Crystal & Space group & Case & Theory & Remark & Result \\
\hline
diamond cubic Si & Fd-3m & Ir on Si's site, charge +1, no free-carrier scattering & r2SCAN + T-matrix and Boltzmann transport & this method missed its lab check on dopants that give free carriers; rough, as it's largely extrapolated to long waves & lattice thermal conductivity at 300 K (1e21 defects/cm³) 16.3 W/(m K) \\
free-standing (001) slab of tetragonal (P42/nmc) ZrO2 with 6 cation layers & - & hkl in the 3.6 × 3.6 × 5.2 Å cell setting, NH-for-O substitution at 2 per 26 Å² on each face & r2SCAN+rVV10 & not checked against measurements & surface stress along the cell's 5.08 Å edge (positive if tensile) -1.51 N/m; surface stress perpendicular to the cell's 5.08 Å edge (positive if tensile) -1.41 N/m; magnitude of the shear surface stress along the cell's 5.08 Å edge 4.68 N/m \\
*SiHI3 → *SiI3 + *H on the Ni/Si-terminated NiSi(111) facet & - & - & harmonic transition-state theory on r2SCAN+rVV10//rev-vdW-DF2 & the same calculation in rev-vdW-DF2 missed its lab check on barriers; further bonds break past the saddle & log10 of the forward rate constant in s⁻¹ (200 °C) 11.7; log10 of the forward rate constant in s⁻¹ (300 °C) 11.8; log10 of the forward rate constant in s⁻¹ (400 °C) 12.0; log10 of the backward rate constant in s⁻¹ (300 °C, per site at unit coverages) -2.7; log10 of the reaction probability per collision from the gas (300 °C) 0.0 \\
an isolated pair of neutral Si and Cu atoms & - & lowest electronic state found, the interaction energy over the bare nuclei's repulsion & scalar-relativistic r2SCAN & not checked against measurements & screening function (0.2 Å apart) 0.265; screening function (0.25 Å apart) 0.209; screening function (0.3 Å apart) 0.164; screening function (0.35 Å apart) 0.129; screening function (0.4 Å apart) 0.103; screening function (0.45 Å apart) 0.0827 \\
polar orthorhombic (Pca21) Hf0.5Zr0.5O2 with Sc on 6.25% of the cation sites and F on 3.12% of the anion sites & - & stress-free, one quasi-random Hf15Zr15Sc2O62F2 cell & r2SCAN+rVV10 & - & volume per cation site 33.49 Å³; mean polar displacement of the anions from their fluorite sites 0.286 Å \\
reaction Al(CH3CH(CH2)CH3)2(acac)* → Al(CH3CH(CH2)CH3)(acac)* + CH3CH(CH2)CH3* on Al-terminated RuAl(100) & - & acac: acetylacetonate & r2SCAN+rVV10//rev-vdW-DF2 & the same calculation in rev-vdW-DF2 missed its lab check & activation barrier from the adsorbed reactant 0.82 eV; energy of the transition state relative to the gas-phase reactant -2.09 eV \\
missing O atom near the interface of amorphous HfO2 with amorphous InGaZnO4 & - & 5.6 Å into the amorphous HfO2 from interface 2, total charge +2, reaction: H in the O vacancy + H on a nearby anion → the vacancy + H2 & HSE06 & one path at one site in one model; the H2 is bound to the site; an end point may not be fully relaxed; may include a change elsewhere in the stack; more than one step, with one saddle converged; the reactants have a lower arrangement; not checked against measurements & forward barrier 0.15 eV \\
HfB2 & No. 191 & ruthenium diffusion via vacancies, occupying the Hf lattice site, associated with a missing Hf atom & PBEsol on r2SCAN geometries & not checked against measurements; may not be converged with the cell's size & solute-vacancy binding energy (positive if they attract) 0.65 eV \\
fluorinated β-Ga2O3(010), with 11.6 F per nm² & - & reaction Ga(CH3)3* → Ga vacancy + Ga(CH3)3(g) at a top Ga atom (originally bonded to 3 F and 2 O), 1.37 nm² cell & RPBE//r2SCAN+rVV10 & not checked against measurements; a state may be metastable; the surface is metastable, as it has a lower form & desorption energy of the etch product 1.33 eV \\
wurtzite ZnO with Mg on 50% of the cation sites & - & stress-free, one quasi-random Zn24Mg24O48 cell & r2SCAN+rVV10 & not checked against measurements & lattice constant a 3.247 Å; lattice constant c 5.132 Å \\
gas-phase ion-pair formation e⁻ + Ru(EtCp)Et(CO)2 → Ru(EtCp)(CO)2⁻ + C2H5⁺ + e⁻ & - & - & B2GP-PLYP-D3(BJ)//ωB97X-D3(BJ) & not checked against measurements & thermochemical threshold energy at 0 K 8.32 eV \\
the reaction SiIOH* → SiOH* + I* on Ru/Si-terminated CsCl-type RuSi(110) & - & - & r2SCAN+rVV10//rev-vdW-DF2 & the same calculation in rev-vdW-DF2 missed its lab check & activation barrier from the adsorbed reactant 0.07 eV \\
atomic W adsorbed on W(110) & - & - & optB88-vdW//rev-vdW-DF2 & the same calculation in rev-vdW-DF2 missed its lab check & formation energy (against W(s)) 1.22 eV \\
Ni(CO)4 on Al/Ni-terminated NiAl(110) with 2.1 preadsorbed C2H5 per nm² & - & surface cell area 0.94 nm² & r2SCAN+rVV10//rev-vdW-DF2 & the same calculation in rev-vdW-DF2 missed its lab check on clean surfaces; an adsorbed state may be short-lived; it binds differently on the clean surface & change in adsorption energy from the clean surface (positive if weaker) -1.44 eV \\
monoclinic HfO2 & - & Mo_i center, charge -1, spin 1/2, about C1 symmetry, nucleus: O with 3 Hf at 2.12 to 2.14 Å and 1 Mo at 2.14 Å, 2.14 Å from the atom with the most spin & DD-PBE0 on HSE06 geometries & - & isotropic ¹⁷O hyperfine coupling a -5.20 MHz; axial ¹⁷O hyperfine coupling b (A∥ = a + 2b) -6.12 MHz; quadrupole coupling eQVzz/h of ¹⁷O -1.88 MHz; net spin on the atom (in its Voronoi cell) 0.044 electrons \\
gaseous Co(acac)2 & - & name: bis(acetylacetonato)cobalt & ωB97M-V//ωB97X-D3(BJ) & a ground state's spin is unsure & Co 3d share of the extra electron's orbital in the relaxed anion 88 %; Co 4s share of the extra electron's orbital in the relaxed anion 9 %; root-mean-square radius of the extra electron's orbital in the relaxed anion 1.1 Å \\
CrB-type AlHf & - & geometry optimized at the r²SCAN level, axis convention a < c < b & r2SCAN + Boltzmann transport with a constant relaxation time & this method missed its lab check on Hall coefficients for a constant mean free path; so anisotropic that a polycrystal's value can lie far from the mean & ordinary weak-field Hall coefficient at 295 K (negative if electron-like) (field along a) 10.7 ×10⁻¹⁰ m³/C; ordinary weak-field Hall coefficient at 295 K (negative if electron-like) (field along b) 0.744 ×10⁻¹⁰ m³/C; ordinary weak-field Hall coefficient at 295 K (negative if electron-like) (field along c) 0.999 ×10⁻¹⁰ m³/C; ordinary weak-field Hall coefficient at 295 K (negative if electron-like) (averaged over directions) 4.16 ×10⁻¹⁰ m³/C \\
Al3Zr4 & No. 191 & paired Zr and Al vacancies & RPBE & not checked against measurements & binding energy (positive if they attract) (Al vacancy and Zr vacancy) 0.15 eV \\
regular Si-Si bond site with chlorine added near the interface between SiO2 and a (001)-oriented Si substrate (model 2) & - & 1.9 Å deep in Si, measured from interface 1 & HSE06 & one site in one model; shallow levels aren't counted; the passivant doesn't stay bonded at the defect; the defect moves or rebonds away from this site; includes a wider rearrangement of the stack & stable charge with the Fermi level at the VBM of Si 1 e; stable charge with the Fermi level at the CBM of Si -1 e \\
InMe3 adsorbed on AlN(0001), with NH2 on three in four of the top Al atoms and NH3 on the rest & - & intact molecule, surface coverage 1.00 nm^-2 & HSE06-D3//r2SCAN+rVV10 & not checked against measurements; the slab has an unscreened polarization field & adsorption energy (negative if bound) -0.92 eV \\
dehydrated amorphous SiO2 with strained, exposed Si sites and 1.4 free OH/nm² & - & C atom (bonded to 3 H and C) of intact adsorbed acetic acid, surface coverage 0.69 nm⁻² & r2SCAN ΔSCF on r2SCAN+rVV10 geometries & its lab check passed, but had no case like this; one small patch, and a learned potential made the glass; the surface is metastable, as it has a lower form; at best metastable, as a reacted form is lower & core-level C 1s binding energy (from the vacuum level of the adsorbate-free surface, calibrated to one measured line) 292.40 eV \\
gaseous ScFCl2⁺ & - & doublet, cation of: dichlorofluoroscandium & ωB97X-D3(BJ) & - & Sc-F distance 1.764 Å; Sc-Cl distance (center to ligand) 2.342 Å; Cl-Sc-Cl angle 69 degrees; Cl-Sc-F angle 120 degrees \\
adsorbate-free β-Si3N4(0001) & - & N atom (in C3H8N; bonded to 2 C, and to Si of the surface) of the adsorbed product of the step Hf(NEtMe)4 → Hf(NEtMe)3* + NEtMe*, surface coverage 0.67 nm⁻² & r2SCAN+rVV10 & the surface is metastable, as it has a lower form; the product may have lower forms & bond length N-C 1.45 Å; bond length N-Si (to the surface) 1.73 Å; height above the adsorbate-free surface's top heavy atom 1.3 Å \\
NH2N* decomposition to NH2* + N* on the mixed N–Ti termination of TiN(100) & - & - & r2SCAN+rVV10//rev-vdW-DF2 & the same calculation in rev-vdW-DF2 missed its lab check & activation barrier from the adsorbed reactant 1.24 eV \\
amorphous oxide with a metal composition of In:Ga:Zn = 3:1:1 & - & Ga atom (neighbours O at 1.80, 1.85 and 1.85 Å; nearest metal In at 3.02 Å; 1.98 Å from the defect) at an O vacancy (charge +1; the missing O was bonded to 3 In and 1 Ga; nearest metals In at 1.9 Å, Ga at 2.0 Å, In at 2.7 Å, In at 2.7 Å and In at 3.6 Å) & HSE06 on r2SCAN geometries & not checked against measurements; a learned potential made the glass; this method's Ga and In couplings were 30 to 70% too small in two measured radicals; the isotropic part lacks core polarization; this form is never the stable one in HSE06 & isotropic ⁶⁹Ga hyperfine coupling 431 MHz; principal ⁶⁹Ga hyperfine value (smallest in size) 394 MHz; principal ⁶⁹Ga hyperfine value (middle in size) 399 MHz; principal ⁶⁹Ga hyperfine value (largest in size) 502 MHz \\
low-density a-InGaZnO4 (ρ = 5.53 g/cm³) & - & In atom (bonded to 6 O at 2.06 to 2.60 Å), defect-free quenched configuration #2 & r2SCAN with semicore states & such values missed their lab check, which had only other elements; a learned potential made the glass & quadrupole coupling C_Q of ¹¹⁵In -175 MHz \\
CCHCCH2O* → CCHCCHO* + H* on Ru(10-11) & - & - & harmonic transition-state theory on optB88-vdW//rev-vdW-DF2 & the same calculation in rev-vdW-DF2 missed its lab check on barriers & log10 of the forward rate constant in s⁻¹ (200 °C) 9.2; log10 of the forward rate constant in s⁻¹ (300 °C) 9.9; log10 of the forward rate constant in s⁻¹ (400 °C) 10.5; log10 of the backward rate constant in s⁻¹ (300 °C, per site at unit coverages) 5.1 \\
OH-terminated a-WO3 (4.1 OH/nm²) as a model for tungsten native oxide & - & reaction O-H* + MoCp2H2 → O-MoH(C5H5)2* + H2 (MoCp2H2 = bis(cyclopentadienyl)dihydridomolybdenum), 1.46 nm² supercell & r2SCAN+rVV10 & this method missed its lab check on barriers; from a constrained structure, not a true saddle; its electronic state is in doubt; one patch of a glass that a learned potential made & activation barrier (from the adsorbed state) 2.49 eV; transition-state energy (relative to the separated reactants) 1.14 eV \\
reaction Rh(MeCp)(chd)* + O* → Rh(cyclo[C(CH2)CHCHCHCH])(chd)* + OH* on Rh(211) & - & chd: 1,3-cyclohexadiene & harmonic transition-state theory on r2SCAN+rVV10//rev-vdW-DF2 & the same calculation in rev-vdW-DF2 missed its lab check on barriers; a bond is so stretched that an adsorbate may be little more than its pieces; the slab's lower magnetic state isn't used & log10 of the backward rate constant in s⁻¹ (300 °C, per site at unit coverages) -11.0 \\
gaseous FeCpCl(CO)2⁻ & - & doublet, anion of: dicarbonylchloro(cyclopentadienyl)iron & ωB97X-D3(BJ) & - & shortest Fe-C distance (center to ligand) 1.771 Å; longest Fe-C distance (center to ligand) 2.215 Å; Fe-Cl distance 2.671 Å; C-Fe-C angle 94 degrees; C-Fe-Cl angle 88 degrees; C-Fe-Cp angle 129 degrees \\
isolated slab with 6 metal-atom layers built from bulk P21/c Hf0.5Zr0.5O2 in the (001) orientation & - & Hf and Zr on alternating planes, each surface covered with 1 H2O per 27 Å² cell & one-shot HSE06 on r2SCAN+rVV10 orbitals and geometries & this method missed its lab check; sensitive to the arrangement of H; the k-mesh can miss a band edge & ionisation energy (from the bulk band edge, face with the higher vacuum level) 7.86 eV; ionisation energy (from the bulk band edge, face with the lower vacuum level) 7.76 eV \\
the transition state of the gas-phase reaction HCl + Si(OSiH3)3 → H + SiCl(OSiH3)3 & - & doublet path; second reactant: a molecular model of an E′ centre, which is a threefold Si with an unpaired electron; surface modeled: silica & ωB97X-D3(BJ) & - & H-Cl distance (breaking bond) 1.44 Å; H-Cl Mayer bond order (breaking bond) 0.62; Si-Cl distance (forming bond) 2.44 Å; Si-Cl Mayer bond order (forming bond) 0.58 \\